Crystal  Case  Method  Remark  Core-level Ge 3d5/2 binding energy (from the vacuum level, calibrated to one measured line) [eV]  Core-level Ge 3d5/2 binding-energy shift (relative to the substrate's own line) [eV]
H:Si0.5Ge0.5(100)-(2×1) with both atoms of every dimer singly H-terminated  surface Ge atom (bonded to H, 2 Si and Ge; level with the surface's top heavy atom; one of 2 alike)  HSE06 ΔSCF on r2SCAN+rVV10 geometries  one random arrangement of the alloy; a 3p hole stands in for the 3d one  33.90  0.21